- a-Ga-Zn-O (cation ratio Ga:Zn = 1:2), O atom (neighbours Ga at 1.87 Å (which has 4 O), Zn at 1.89 Å (4 O), Zn at 2.02 Å (4 O)), quenched sample #4, defects: none, rearranged to lower energy, broadening: 1 eV, energy calibration: measured ZnO peak: r2SCAN with a full core hole (remark: such values missed their lab check; a learned potential made the glass) O K-edge absorption onset at a cross section of 0.25 Mb 531.94 eV, centroid energy of the O K-edge absorption spectrum between 528 and 548 eV 538.40 eV, position of the 1st of 3 absorption peaks at the O K edge 534.2 eV, E_peak (O K-edge XAS, 2nd of 3 peaks) 540.0 eV, O K-edge absorption peak energy (3rd of 3 peaks) 543.8 eV
- OH-terminated 4H-SiC(0001) (one OH per surface Si atom), band of the antisymmetric C-H stretch of CH3 bonded to N (the higher in wavenumber of 2 such; 4 modes per cell) at the reacting site after the step O-H* + Hf(NMe2)4 → O-Hf(NMe2)3* + HNMe2, 1.0 nm² surface cell: r2SCAN+rVV10 (remark: an idealized termination; the product may have lower forms) average length of the stretching bonds 1.093 Å, longitudinal Cartesian force constant between the bonded atoms 29.6 eV/Å²
- SiH2I2(ads) → SiH2I(ads) + I(ads) on NbSi2(10-12) (Si termination, Si precoverage 13.7 nm⁻²), supercell area of 1.53 nm²: harmonic transition-state theory on rev-vdW-DF2 (remark: this method missed its lab check on clean surfaces' barriers; the layer has a lower arrangement that the search missed) log10 of the forward rate constant in s⁻¹ at 200 °C 10.4, log10 of the forward rate constant in s⁻¹ at 300 °C 10.7, log10 of the forward rate constant in s⁻¹ at 400 °C 11.0, reactive sticking coefficient at 300 °C (log10) -0.8
- zinc-blende GaP in F-43m, O on P's site next to Zn on Ga's site, charge -1, spin 1/2, about Cs symmetry, nucleus: P with 4 Ga at 2.36 to 2.37 Å, 6.0 Å from the atom with the most spin, mean of 2 alike: PBEsol on HSE06 geometries (remark: this charge is never the stable one) net spin within the atom's Voronoi cell 0.019 electrons
- ferroelectric Pca2_1 HfO2(111) film sandwiched between Ru(0001) electrodes under short-circuit conditions, 6 cation planes thick, hcp Ru strained to fit the film, abrupt single-domain model, polarization counted from cubic fluorite, with 1 O removed for each outermost cation at its top interface, at the top electrode: TASK on r2SCAN+rVV10 geometries (remark: the same calculation in r2SCAN+rVV10 missed its lab check; includes any change in the interface's bonding) electron barrier change ΔΦn upon polarization switching (away from the electrode minus toward it) 0.35 eV
- β-Ga2O3 in C2/m, Be on Ga's site next to C on O's site, charge +1, on the O site with 3 Ga at 1.84 to 1.94 Å and the Ga site with 4 O at 1.84 to 1.87 Å, atom: C with 1 O at 1.28 Å, 1 Be at 1.68 Å and 1 Ga at 2.04 Å, part of the defect: r2SCAN ΔSCF (remark: such values missed their lab check; less sure, as charge may have moved towards the hole) C 1s BE shift referenced to the C_i defect with charge +4 -6.38 eV, C 1s XPS shift due to final-state effects (referenced to interstitial carbon in the +4 charge state) -0.47 eV
- hydroxylated m-HfO2(001) at a bridging OH coverage of 7.6 nm⁻², surface Hf atom (bonded to 6 O, and to Cl of the adsorbate; 1.1 Å below the adsorbate-free surface's top heavy atom) beside the adsorbed product of the step O-H* + AlCl3 → O-AlCl2* + HCl, surface coverage 0.95 nm⁻²: r2SCAN ΔSCF on r2SCAN+rVV10 geometries (remark: its lab check passed, but had no case like this; the product may have lower forms; less sure for a transition metal in a compound) XPS chemical shift of Hf 4f7/2 from the substrate component 0.02 eV, initial-state Hf 4f7/2 chemical shift referenced to the substrate signal -0.14 eV, screening component of the substrate-referenced hafnium 4f7/2 binding-energy shift 0.16 eV
- monoclinic zirconia in P21/c, Nb_Zr-Si_Zr associate, charge state +1: r2SCAN (remark: such values missed their lab check) ΔEB(O 1s) w.r.t. perfect bulk (initial-state approx., 1 atom, 1.6 Å from defect center) 0.05 eV, ΔEB(O 1s) w.r.t. perfect bulk (initial-state approx., 1 atom, 1.7 Å from defect center) -0.22 eV, ΔEB(O 1s) w.r.t. perfect bulk (initial-state approx., 1 atom, 2.1 Å from defect center) 0.58 eV, initial-state ΔEB(O 1s), defective minus perfect crystal, for a single atom 2.4 Å from the defect centre (lower signed value of 2 site types there) 0.32 eV, initial-state ΔEB(O 1s) w.r.t. perfect crystal (one atom at r = 2.4 Å from defect center, higher-valued of 2 site types at this r) 0.70 eV, ΔEB(O 1s) w.r.t. perfect bulk (initial-state approx., 1 atom, 2.7 Å from defect center) 0.25 eV
- hafnium diboride in P6/mmm, vacancy-mediated platinum diffusion, occupying the Hf lattice site, associated with a missing Hf atom: PBEsol on r2SCAN geometries (remark: the same calculation in r2SCAN missed its lab check; may not be converged with the cell's size; an upper bound) Q at fixed vacancy concentration 4.54 eV
- gaseous c-C3H6, name: cyclopropane: binary-encounter-Bethe (BEB) theory on G0W0 levels//ωB97X-D3(BJ) (remark: not checked against measurements) total electron impact ionisation cross-section at 100 eV 8.09 Å², total electron impact ionisation cross-section at 200 eV 6.36 Å², total electron impact ionisation cross-section at 500 eV 3.70 Å², total electron impact ionisation cross-section at 1000 eV 2.23 Å²
- amorphous In-Ga-Zn-O (In:Ga:Zn = 1:2:1), O atom (neighbours Ga at 1.94 Å (which has 5 O), Zn at 2.09 Å (4 O), In at 2.23 Å (6 O), In at 2.38 Å (6 O)), defect-free, melt-quenched sample 7: r2SCAN ΔSCF (remark: not checked against measurements; a learned potential made the glass) core-electron binding energy shift ΔCEBE of O 1s from the O mean in the defect-free film -0.72 eV
- amorphous form of InGaZnO4, O atom (bonded to 2 In and 1 Ga; 3.43 Å from the defect) at an O vacancy with one H 4.1 Å away (charge -1; as H on metal; the missing O was bonded to 2 Ga and 1 Zn; the metals nearest to the vacant site are In at 2.0 Å, In at 2.1 Å, In at 2.4 Å, Ga at 2.8 Å and Ga at 3.5 Å): r2SCAN (remark: such values missed their lab check; a learned potential made the glass; it may ionize in a larger cell; metals trap two of the electrons, and in HSE06 such forms are almost never as stable as charge +1) NQCC C_Q for ¹⁷O 5.44 MHz, asymmetry parameter η of the electric field gradient tensor 0.43